Task: estimate the r2SCAN+U result for ZnMnP2O7 (P-1).
Answer: m_h* at 9° from [101] 22 m0 and hole effective mass at 9° from the normal to the ac plane 25 m0